Formula; System; Theory; Remark; Result
amorphous In-Ga-Zn-O (In:Ga:Zn = 1:2:1); "O atom (bonded to 3 Ga; 2.98 Å from the defect) at an O vacancy (charge 0; the missing O was bonded to 2 Ga and 1 Zn; nearest metals Ga at 1.5 Å, Ga at 1.6 Å, Zn at 2.1 Å, Zn at 3.4 Å and Ga at 3.5 Å)"; r2SCAN; "not checked against measurements; a learned potential made the glass; with the core hole its sign may differ"; "O 1s binding energy shift without final-state effects, relative to the O average in the defect-free film 0.17 eV; initial-state contribution to the O 1s binding energy shift, referenced to the same atom with no defect present -0.15 eV"
a-HfO2/1L-MoS2 heterostructure; "Hf atom (bonded to 6 O at 1.93 to 2.26 Å; 6.6 Å into the amorphous HfO2 from the interface) in a stack"; PBEsol ΔSCF on HSE06+D3(BJ) geometries; "atoms' shifts narrowly missed their lab check; one small model of the interface; the frozen core made Hf's shifts 21% too large in test molecules"; "Hf 4f core-level shift with respect to the mean binding energy in the a-HfO2 interior 0.08 eV; initial-state Hf 4f CLS (vs. a-HfO2 interior average) 0.04 eV; electronic relaxation contribution to the Hf 4f BE shift from the average over interior hafnium atoms of the amorphous HfO2 0.04 eV"
polar orthorhombic (Pca21) Hf0.5Zr0.5O2 with Ti on 3.12% of the cation sites; stress-free, one quasi-random Zr16Hf15TiO64 cell; HSE06; not checked against measurements; "unit-cell edge length a 5.258 angstrom; b-axis length 5.036 angstrom; lattice parameter c 5.066 angstrom"
gaseous GaCl2(NEt2); name: dichloro(diethylamido)gallium; ωB97M-V//ωB97X-D3(BJ); -; "weight of Ga-centered 4s orbitals in the relaxed anion's excess-electron orbital 32 %; weight of Ga-centered 4p orbitals in the relaxed anion's excess-electron orbital 24 %; weight of Cl-centered 3p orbitals in the relaxed anion's excess-electron orbital 19 %; weight of N-centered 2p orbitals in the relaxed anion's excess-electron orbital 13 %; contribution from outside the free atoms' occupied shells to the extra electron's orbital in the optimised anion 6 %; root-mean-square radius of the excess electron's orbital at the optimized anion geometry 2.1 angstrom"